| formula | symmetry | functional | ratio of absorption cross-section to particle volume for a small sphere suspended in water at wavelengths of 400 to 700 nm [μm²/μm³] | ratio of absorption cross-section to particle volume for a small sphere suspended in water at wavelengths of 700 to 1350 nm [μm²/μm³] |
|---|---|---|---|---|
| ErGa2 | P6/mmm | DFT-r2SCAN | 13 | 7.5 |